| formula | symmetry | method | calculated band gap [eV] |
|---|---|---|---|
| Zr3Ge3N8 | #166 | TASK | 2.1 |